DFT results

- wurtzite AlN with Yb on 25% of the cation sites, stress-free, one quasi-random Al36Yb12N48 cell: PBEsol longitudinal sound speed along c at open circuit 7.16 km/s
- α-cristobalite SiO₂(101) surface with 4.9 single silanol groups per nm², band of the O-H stretch of weakly hydrogen-bonded OH bonded to Si (2 modes per cell) at the reacting site before the step O-H* + HfCl4 → O-HfCl3* + HCl, 1.6 nm² cell: PBEsol (remark: not checked against measurements; rough, from few k-points) infrared intensity (per cell, summed over both in-plane directions) 1100 km/mol
- Pt-doped 2H-MoS₂ monolayer (free-standing) with Pt replacing Mo and a neighbouring adsorbed H atom: HSE06 (remark: such sites, shapes and spins missed their lab check) distance from the Pt atom to its nearest neighbour, S (charge -1) 2.31 Å, Bader charge of the Pt atom (charge -1) 0.23 e, distance from the H atom to its nearest neighbour, S (charge -1) 1.35 Å, height of the H atom above the sheet's outer atomic plane (charge -1) 1.12 Å, Bader charge of the H atom (charge -1) -0.02 e
- wurtzite GaN (P63mc), As on Ga's site, charge 0, atom: As with 3 N at 1.93 Å, part of the defect: PBEsol ΔSCF on r2SCAN geometries (remark: such values missed their lab check) core-level As 3d binding-energy shift (relative to As on Ga's site at charge +2) -2.17 eV
- regular C-C bond with added 2 F near the interface of SiO2 on the polar faces of 4H-SiC (model 4), 1.1 Å into the 4H-SiC from interface 1, the Si face, (0001), of 4H-SiC against SiO2: r2SCAN (remark: one site in one model; one charge is only metastable; the passivant doesn't stay bonded at the defect; the defect moves or rebonds away from this site; the same calculation in HSE06 missed its lab check) transition level above valence band of 4H-SiC (+2/+1) -0.45 eV, transition level above valence band of 4H-SiC (+1/0) -0.07 eV
- C (Fd-3m), Cu on a lattice site (Cu_C), charge -1, spin 1, about C2v symmetry, nucleus: C with 4 C at 1.50 to 1.56 Å, 2.61 Å from the atom with the most spin, mean of 4 alike: r2SCAN on HSE06 geometries (remark: in a test radical the isotropic part was over 25% off the all-electron value) isotropic ¹³C hyperfine coupling a -7.58 MHz, axial ¹³C hyperfine coupling b (A∥ = a + 2b) 0.72 MHz
- gas-phase dissociative ionization e⁻ + As(OMe) → As⁺ + OCH3 + 2 e⁻: PBE0-D3(BJ)//ωB97X-D3(BJ) (remark: not checked against measurements; an atom's spin-orbit lowering may be too small) thermochemical threshold energy at 0 K 12.45 eV
- hexagonal La₂O₃, vacant La site (Va_La), charge -2, spin 1/2, about Cs symmetry, nucleus: O with 4 La at 2.36 to 2.53 Å, 2.98 Å from the atom with the most spin: DD-PBE0 on HSE06 geometries (remark: this charge is never the stable one; the state is in doubt) isotropic ¹⁷O hyperfine coupling a -3.61 MHz, axial ¹⁷O hyperfine coupling b (A∥ = a + 2b) -5.00 MHz, quadrupole coupling eQVzz/h of ¹⁷O -1.13 MHz, net spin on the atom (in its Voronoi cell) 0.028 electrons
- reaction Ru(C2H5)Cp(CO)2* → Ru(C2H5)Cp(CO)* + CO* on Ru(0001) precovered with 5.0 C2H5 per nm², 1.59 nm² cell: r2SCAN+rVV10//rev-vdW-DF2 (remark: the same calculation in rev-vdW-DF2 missed its lab check on clean surfaces' barriers; the layer rearranges into a higher form than its reference, and a lower one may exist; the search may have missed a lower arrangement of the layer) activation barrier from the adsorbed reactant 0.65 eV, energy of the transition state relative to the gas-phase reactant -0.96 eV
- isolated Pt adatom on clean β-Mo₂N(001): RPBE (remark: the same calculation in r2SCAN+rVV10 missed its lab check on barriers) hopping diffusion barrier in the easiest direction 1.591 eV, hopping diffusion barrier in the second easiest direction 1.603 eV
- process Ti(NH)Cl₃(a) → Ti(HCl)NCl₂(a) at the N/Ti-terminated TiN(100) surface: rev-vdW-DF2 (remark: this method missed its lab check) activation barrier from the adsorbed reactant 2.50 eV
- an isolated pair of neutral Si and I atoms, lowest electronic state found, relative to the separate atoms: scalar-relativistic MP2 (remark: not checked against measurements) interaction energy (1 Å apart) 133.7 eV, interaction energy (1.1 Å apart) 91.60 eV, interaction energy (1.2 Å apart) 63.37 eV, interaction energy (1.3 Å apart) 43.43 eV, interaction energy (1.4 Å apart) 29.02 eV, interaction energy (1.5 Å apart) 18.65 eV